Simulation summary

Within PBEsol, Ca₄S₃O (space group #221) (remark: doubtful: the cell and its end members may not have kept one structure) is found to have a formation energy referenced to the Fm3̄m phases of CaO and CaS of 178.3 meV per atom.